Computed values

Within HSE06, Sr3Al2N4 (Pnna) is found to have a theoretical smallest direct gap of 3.08 eV.
Cs3OBr (Pm-3m) was studied in r²SCAN, where its incompressibility equals 17 GPa.
Within HSE06, Ba3Si6O12N2 (P-3, #147) is found to have a theoretical smallest direct gap of 6.68 eV.
Within GW (G₀W₀@r2SCAN), Al2SnO5 (Pnnm, #58) is found to have a theoretical electronic band gap of 5.56 eV.
Experiment gives SrWO4 (I41/a) a density of 6.354 g/cm³ (scheelite). scheelite SrWO4 (I41/a) was studied in HSE06, where its theoretical smallest direct gap equals 6.18 eV, its ρ_calc equals 6.27 g/cm^3 and its energy relative to the most stable decomposition products equals -134 meV atom⁻¹.
The (11-1) surface of PtIn (C2/m, #12) was studied in r²SCAN, where its WF equals 4.34 eV.
Pt5AgSi (P4/mmm, #123) was studied in r²SCAN, where its net magnetic moment μ equals 0.00 μB/atom.
Within r²SCAN, the (203) surface of MnFe5 (P4/mmm, #123) is found to have a surface energy σ of 2.37 J m⁻².
GdFe2B2 (I4/mmm, #139) was studied in r²SCAN, where its incompressibility equals 139 GPa.
Within r2SCAN+DMFT on the frontier bands at 600 K, paramagnetic, Ge2MoO6 (C2/c, #15) is found to have a theoretical paramagnetic-state energy gap from dynamical mean-field theory applied to the frontier bands of 2.67 eV and a long-lived local moment from DMFT on the frontier bands of 2 μB.
Within r²SCAN, the (110) surface of Ti4Cr2Ge5 (Ibam, #72) is found to have a WF of 4.95 eV.
The (010) surface of Cu2TcI6 (P21/c, #14) was studied in r²SCAN, where its surface energy σ equals 0.04 J m⁻².